Relaxed structures from a DFT study of the reaction Ga(CH3)3(g) → Ga(CH3)2* + CH3* (dissociative adsorption; Ga(CH3)2 goes to the Ge atom and CH3 to the Sn atom) at neighbouring atoms of two dimers in one row (bare Ge and bare Sn) on otherwise H-covered Ge(001)-2×1

They can include metastable forms and reference structures, such as a clean host or a free molecule. Learned potentials proposed many of the starting structures, and made any amorphous part.

A slab (C3GaGe111H55Sn), relaxed in r2SCAN+rVV10 with the first 64 atoms held:
171
Lattice="16.001 0 0 0 16.001 0 0 0 27.5" pbc="T T F"
H 2 0.829 6
H 6 0.829 6
H 10.001 0.829 6
H 14.001 0.829 6
H 2 3.171 6
H 6 3.171 6
H 10.001 3.171 6
H 14.001 3.171 6
H 2 4.829 6
H 6 4.829 6
H 10.001 4.829 6
H 14.001 4.829 6
H 2 7.171 6
H 6 7.171 6
H 10.001 7.171 6
H 14.001 7.171 6
H 2 8.83 6
H 6 8.83 6
H 10.001 8.83 6
H 14.001 8.83 6
H 2 11.172 6
H 6 11.172 6
H 10.001 11.172 6
H 14.001 11.172 6
H 2 12.83 6
H 6 12.83 6
H 10.001 12.83 6
H 14.001 12.83 6
H 2 15.172 6
H 6 15.172 6
H 10.001 15.172 6
H 14.001 15.172 6
Ge 2 2 7
Ge 6 2 7
Ge 10.001 2 7
Ge 14.001 2 7
Ge 2 6 7
Ge 6 6 7
Ge 10.001 6 7
Ge 14.001 6 7
Ge 2 10.001 7
Ge 6 10.001 7
Ge 10.001 10.001 7
Ge 14.001 10.001 7
Ge 2 14.001 7
Ge 6 14.001 7
Ge 10.001 14.001 7
Ge 14.001 14.001 7
Ge 0 2 8.414
Ge 4 2 8.414
Ge 8.001 2 8.414
Ge 12.001 2 8.414
Ge 0 6 8.414
Ge 4 6 8.414
Ge 8.001 6 8.414
Ge 12.001 6 8.414
Ge 0 10.001 8.414
Ge 4 10.001 8.414
Ge 8.001 10.001 8.414
Ge 12.001 10.001 8.414
Ge 0 14.001 8.414
Ge 4 14.001 8.414
Ge 8.001 14.001 8.414
Ge 12.001 14.001 8.414
Ge 4.021 0.004 9.813
Ge 15.972 0.002 9.818
Ge 4.036 4.001 9.824
Ge 7.969 4.001 9.825
Ge 12.037 4 9.82
Ge 15.975 4.001 9.822
Ge 4.024 7.995 9.814
Ge 7.967 8.004 9.83
Ge 12.029 8.005 9.829
Ge 15.972 7.998 9.82
Ge 4.033 12 9.824
Ge 7.968 12 9.824
Ge 12.036 12.002 9.826
Ge 15.971 12.001 9.82
Ge 7.967 15.999 9.824
Ge 12.033 15.997 9.825
Ge 1.998 0.006 11.15
Ge 2.005 4.006 11.15
Ge 10.007 4.011 11.141
Ge 2 7.997 11.148
Ge 2 12.001 11.148
Ge 9.997 0.004 11.158
Ge 9.996 7.996 11.169
Ge 9.998 11.995 11.156
Ge 5.985 0.022 11.301
Ge 14.009 0.009 11.313
Ge 6.002 4.011 11.327
Ge 14.006 4.003 11.316
Ge 5.983 7.974 11.309
Ge 14.008 7.988 11.314
Ge 6.004 11.992 11.325
Ge 14.005 11.997 11.322
Ge 2.004 2.006 12.513
Ge 10.007 2.012 12.507
Ge 2.011 6.002 12.52
Ge 9.997 5.995 12.529
Ge 2.002 9.999 12.507
Ge 1.997 14.004 12.507
Ge 10.014 13.986 12.533
Ge 10.029 10.016 12.556
Ge 5.957 14.022 12.747
Ge 5.998 2.007 12.781
Ge 14.009 2.005 12.779
Ge 6.024 5.998 12.809
Ge 14 5.995 12.785
Ge 5.975 9.971 12.763
Ge 14.019 9.986 12.771
Ge 14.023 14.012 12.766
Ge 8.048 14.127 14.049
Ge 0.123 2.007 14.072
Ge 3.883 2.01 14.076
Ge 8.123 2.034 14.058
Ge 11.892 2.015 14.064
Ge 0.12 6 14.068
Ge 3.892 6.007 14.085
Ge 8.142 6.036 14.107
Ge 11.887 6.01 14.075
Ge 8.062 9.685 14.053
Ge 11.937 9.939 14.103
Ge 0.124 9.997 14.066
Ge 3.875 9.992 14.074
Ge 0.124 14.004 14.072
Ge 3.87 14.007 14.073
Ge 11.924 14.017 14.077
Sn 8.799 11.903 15.159
Ge 0.753 0.005 15.332
Ge 3.248 0.008 15.333
Ge 11.268 0.015 15.33
Ge 8.774 0.064 15.33
Ge 0.758 4.005 15.336
Ge 3.254 4.008 15.345
Ge 8.75 4.013 15.326
Ge 11.246 4.007 15.331
Ge 0.748 8 15.329
Ge 3.239 8.003 15.347
Ge 0.757 11.999 15.324
Ge 3.255 11.999 15.33
Ge 11.202 7.971 15.374
Ge 11.475 11.986 15.357
Ge 8.683 7.897 15.632
H 5.936 9.993 16.517
H 5.797 6.426 16.676
H 0.214 0 16.773
H 3.784 -0.001 16.775
H 8.217 0.021 16.762
H 11.787 0.012 16.778
H 0.212 4.001 16.773
H 3.79 4 16.785
H 8.231 3.964 16.771
H 11.793 3.991 16.768
H 0.201 8.005 16.766
H 3.754 8.037 16.791
H 11.88 7.975 16.757
H 0.22 11.999 16.766
H 3.788 12.005 16.771
H 11.975 12.014 16.808
H 7.244 10.755 17.446
C 6.477 9.969 17.468
C 6.179 6.573 17.691
Ga 7.319 8.197 17.847
H 6.744 5.681 17.971
H 5.768 10.24 18.257
H 5.315 6.649 18.358
H 9.439 9.047 19.075
H 9.315 7.291 19.237
C 8.741 8.22 19.225
H 8.291 8.345 20.214

A slab (C3GaGe111H55Sn), relaxed in r2SCAN+rVV10 with the first 64 atoms held:
171
Lattice="16.001 0 0 0 16.001 0 0 0 27.5" pbc="T T F"
H 2 0.829 6
H 6 0.829 6
H 10.001 0.829 6
H 14.001 0.829 6
H 2 3.171 6
H 6 3.171 6
H 10.001 3.171 6
H 14.001 3.171 6
H 2 4.829 6
H 6 4.829 6
H 10.001 4.829 6
H 14.001 4.829 6
H 2 7.171 6
H 6 7.171 6
H 10.001 7.171 6
H 14.001 7.171 6
H 2 8.83 6
H 6 8.83 6
H 10.001 8.83 6
H 14.001 8.83 6
H 2 11.172 6
H 6 11.172 6
H 10.001 11.172 6
H 14.001 11.172 6
H 2 12.83 6
H 6 12.83 6
H 10.001 12.83 6
H 14.001 12.83 6
H 2 15.172 6
H 6 15.172 6
H 10.001 15.172 6
H 14.001 15.172 6
Ge 2 2 7
Ge 6 2 7
Ge 10.001 2 7
Ge 14.001 2 7
Ge 2 6 7
Ge 6 6 7
Ge 10.001 6 7
Ge 14.001 6 7
Ge 2 10.001 7
Ge 6 10.001 7
Ge 10.001 10.001 7
Ge 14.001 10.001 7
Ge 2 14.001 7
Ge 6 14.001 7
Ge 10.001 14.001 7
Ge 14.001 14.001 7
Ge 0 2 8.414
Ge 4 2 8.414
Ge 8.001 2 8.414
Ge 12.001 2 8.414
Ge 0 6 8.414
Ge 4 6 8.414
Ge 8.001 6 8.414
Ge 12.001 6 8.414
Ge 0 10.001 8.414
Ge 4 10.001 8.414
Ge 8.001 10.001 8.414
Ge 12.001 10.001 8.414
Ge 0 14.001 8.414
Ge 4 14.001 8.414
Ge 8.001 14.001 8.414
Ge 12.001 14.001 8.414
Ge 4.029 0.002 9.819
Ge 7.973 -0.001 9.825
Ge 12.029 -0.001 9.824
Ge 15.971 0.001 9.82
Ge 4.033 4.001 9.823
Ge 7.969 4.001 9.822
Ge 12.031 4 9.82
Ge 15.97 3.999 9.819
Ge 4.029 7.998 9.819
Ge 7.973 8.002 9.826
Ge 12.03 8.002 9.823
Ge 15.971 8 9.819
Ge 4.036 12 9.826
Ge 7.969 12.001 9.826
Ge 12.026 12.002 9.827
Ge 15.969 12.001 9.821
Ge 2 -0.001 11.149
Ge 2 3.997 11.146
Ge 10 4.005 11.147
Ge 2 7.999 11.147
Ge 2.001 12 11.147
Ge 10.003 8.012 11.16
Ge 9.994 12.004 11.162
Ge 10.001 15.993 11.162
Ge 5.996 0.007 11.312
Ge 14.003 0.002 11.315
Ge 6.001 4.005 11.323
Ge 14.002 3.997 11.312
Ge 5.995 7.995 11.312
Ge 14.003 7.998 11.312
Ge 6.005 11.998 11.331
Ge 14 12.003 11.317
Ge 2.001 1.999 12.512
Ge 10.003 2.005 12.508
Ge 1.997 5.997 12.507
Ge 10 6.005 12.514
Ge 2 9.999 12.511
Ge 10.003 10.01 12.535
Ge 1.998 14 12.511
Ge 9.994 13.994 12.542
Ge 6 2.003 12.781
Ge 14.002 2.001 12.777
Ge 6.003 6.005 12.789
Ge 13.999 5.995 12.768
Ge 5.998 9.981 12.781
Ge 14.002 9.997 12.768
Ge 5.992 14.015 12.775
Ge 14.002 14.008 12.776
Ge 0.117 1.999 14.069
Ge 3.882 1.999 14.072
Ge 8.121 2.023 14.064
Ge 11.885 2.004 14.068
Ge 0.11 5.994 14.06
Ge 3.878 5.997 14.068
Ge 8.124 6.005 14.082
Ge 11.889 6 14.061
Ge 8.105 9.907 14.073
Ge 0.112 10.002 14.061
Ge 3.881 9.991 14.074
Ge 11.903 9.999 14.075
Ge 0.116 14.001 14.069
Ge 3.88 14.002 14.07
Ge 11.898 14 14.083
Ge 8.089 14.061 14.083
Ge 0.749 -0.001 15.331
Ge 3.244 -0.001 15.333
Ge 8.756 0.044 15.329
Ge 11.252 0.007 15.332
Ge 0.748 4 15.329
Ge 3.243 4 15.331
Ge 8.759 4.007 15.327
Ge 11.254 4.005 15.328
Ge 0.729 7.997 15.316
Ge 3.218 7.99 15.323
Ge 11.246 7.993 15.317
Ge 0.749 11.998 15.327
Ge 3.247 11.997 15.328
Ge 8.743 7.96 15.423
Ge 11.388 11.996 15.388
Sn 8.719 11.985 15.542
H 11.827 7.983 16.744
H 0.213 0 16.774
H 3.78 -0.001 16.776
H 8.221 0.043 16.773
H 11.78 0.019 16.778
H 0.211 4.002 16.771
H 3.777 4.005 16.775
H 8.226 4.002 16.773
H 11.79 4.006 16.771
H 0.199 7.996 16.76
H 3.712 7.977 16.777
H 0.217 11.996 16.771
H 3.78 11.998 16.774
H 12.077 11.995 16.766
H 5.689 9.269 17.386
H 6.901 11.728 17.57
C 7.962 11.973 17.577
Ga 8.072 8.392 17.726
H 8.105 12.962 18.013
C 6.2 8.722 18.179
H 8.508 11.245 18.179
H 5.682 7.767 18.3
H 10.311 9.162 18.691
C 9.526 8.485 19.036
H 9.986 7.499 19.141
H 6.117 9.279 19.114
H 9.173 8.816 20.014

A slab (C3GaGe111H55Sn), relaxed in r2SCAN+rVV10 with the first 64 atoms held:
171
Lattice="16.001 0 0 0 16.001 0 0 0 27.5" pbc="T T F"
H 2 0.829 6
H 6 0.829 6
H 10.001 0.829 6
H 14.001 0.829 6
H 2 3.171 6
H 6 3.171 6
H 10.001 3.171 6
H 14.001 3.171 6
H 2 4.829 6
H 6 4.829 6
H 10.001 4.829 6
H 14.001 4.829 6
H 2 7.171 6
H 6 7.171 6
H 10.001 7.171 6
H 14.001 7.171 6
H 2 8.83 6
H 6 8.83 6
H 10.001 8.83 6
H 14.001 8.83 6
H 2 11.172 6
H 6 11.172 6
H 10.001 11.172 6
H 14.001 11.172 6
H 2 12.83 6
H 6 12.83 6
H 10.001 12.83 6
H 14.001 12.83 6
H 2 15.172 6
H 6 15.172 6
H 10.001 15.172 6
H 14.001 15.172 6
Ge 2 2 7
Ge 6 2 7
Ge 10.001 2 7
Ge 14.001 2 7
Ge 2 6 7
Ge 6 6 7
Ge 10.001 6 7
Ge 14.001 6 7
Ge 2 10.001 7
Ge 6 10.001 7
Ge 10.001 10.001 7
Ge 14.001 10.001 7
Ge 2 14.001 7
Ge 6 14.001 7
Ge 10.001 14.001 7
Ge 14.001 14.001 7
Ge 0 2 8.414
Ge 4 2 8.414
Ge 8.001 2 8.414
Ge 12.001 2 8.414
Ge 0 6 8.414
Ge 4 6 8.414
Ge 8.001 6 8.414
Ge 12.001 6 8.414
Ge 0 10.001 8.414
Ge 4 10.001 8.414
Ge 8.001 10.001 8.414
Ge 12.001 10.001 8.414
Ge 0 14.001 8.414
Ge 4 14.001 8.414
Ge 8.001 14.001 8.414
Ge 12.001 14.001 8.414
Ge 4.022 0.003 9.814
Ge 15.973 0.003 9.817
Ge 4.035 4.001 9.824
Ge 7.969 4.001 9.824
Ge 12.034 4.001 9.822
Ge 15.972 4 9.821
Ge 4.025 7.996 9.815
Ge 7.967 8.004 9.83
Ge 12.03 8.004 9.829
Ge 15.971 7.998 9.819
Ge 4.033 12 9.824
Ge 7.969 12 9.825
Ge 12.038 12.001 9.826
Ge 15.972 12 9.821
Ge 7.968 15.999 9.824
Ge 12.032 15.997 9.826
Ge 1.998 0.003 11.149
Ge 2.002 4.002 11.147
Ge 10.003 4.015 11.146
Ge 1.999 7.996 11.147
Ge 9.997 0.006 11.16
Ge 9.996 7.998 11.17
Ge 2.002 11.997 11.151
Ge 10.001 11.998 11.154
Ge 5.987 0.019 11.303
Ge 14.009 0.011 11.311
Ge 6.002 4.009 11.325
Ge 14.004 4.004 11.317
Ge 5.984 7.978 11.31
Ge 14.008 7.988 11.314
Ge 6.004 11.992 11.326
Ge 14.007 11.996 11.324
Ge 2.002 2.003 12.511
Ge 10.005 2.014 12.509
Ge 2.004 5.999 12.514
Ge 9.993 6.001 12.535
Ge 2.006 9.995 12.511
Ge 1.998 14.001 12.507
Ge 10.016 13.987 12.534
Ge 10.035 10.02 12.553
Ge 5.999 2.006 12.781
Ge 14.007 2.005 12.779
Ge 6.024 5.997 12.804
Ge 13.996 5.996 12.786
Ge 5.977 9.975 12.767
Ge 14.022 9.982 12.773
Ge 5.96 14.02 12.751
Ge 14.025 14.014 12.762
Ge 8.069 9.693 14.049
Ge 0.121 2.004 14.071
Ge 3.883 2.004 14.073
Ge 8.122 2.035 14.063
Ge 11.89 2.018 14.066
Ge 0.118 5.999 14.068
Ge 3.889 6 14.07
Ge 8.133 6.041 14.117
Ge 11.883 6.016 14.08
Ge 11.94 9.938 14.104
Ge 0.127 9.993 14.069
Ge 3.878 9.989 14.082
Ge 0.124 14.002 14.071
Ge 3.87 14.002 14.074
Ge 11.93 14.02 14.073
Ge 8.052 14.123 14.055
Sn 8.824 11.902 15.163
Ge 0.752 0.003 15.331
Ge 3.247 0.005 15.333
Ge 11.27 0.015 15.331
Ge 8.777 0.063 15.333
Ge 0.755 4.003 15.333
Ge 3.25 4.005 15.335
Ge 8.746 4.016 15.332
Ge 11.243 4.011 15.334
Ge 0.753 7.994 15.334
Ge 3.247 7.989 15.344
Ge 0.756 11.998 15.325
Ge 3.253 11.997 15.334
Ge 11.19 7.975 15.377
Ge 11.493 11.99 15.355
Ge 8.665 7.913 15.641
H 5.785 9.734 16.408
H 8.221 0.021 16.765
H 11.79 0.011 16.778
H 0.215 3.999 16.773
H 3.787 4.001 16.776
H 8.222 3.976 16.777
H 11.79 3.994 16.771
H 0.209 7.998 16.772
H 3.779 7.987 16.785
H 11.877 7.975 16.756
H 0.216 12 16.765
H 3.781 12.009 16.776
H 11.982 12.019 16.809
H 0.214 15.999 16.772
H 3.784 15.999 16.774
H 6.656 11.081 17.152
C 6.282 10.064 17.324
H 9.799 10.37 17.783
Ga 7.71 8.805 17.931
H 5.511 10.138 18.098
H 6.341 6.63 18.213
C 9.372 9.708 18.546
C 7.101 7.14 18.808
H 10.15 8.999 18.834
H 7.926 6.445 18.979
H 9.146 10.334 19.415
H 6.657 7.378 19.779
